[HSE06] CuPtTaZn (F-43m, #216), nickel substituting for platinum, substituted fraction x = 1/8: DOS near EF (about ±0.4 eV) = 0.270 states/eV per atom
[HSE06] Sc4GaTe2Se (P2/m): DOS near EF (about ±0.4 eV) = 0.303 states/eV per atom